DFT results

The band of the bend of OH bonded to Si (the highest in wavenumber of 3 such; one mode per cell) at the reacting site before the step O-H* + O-Hf(OH)3* → (O)2Hf(OH)2* + H2O (earlier: HfCl4 binds at O-H and loses Cl as HCl, then H2O replaces the grafted group's Cl with OH, releasing HCl (three times)) on amorphous SiO2 with 4.1 OH per nm² (1.5 nm² cell) was studied in r2SCAN+rVV10 (remark: not checked against measurements; one small patch, and a learned potential made the glass), where its integrated IR absorption intensity per cell, polarised along the surface normal equals 0.7 km/mol.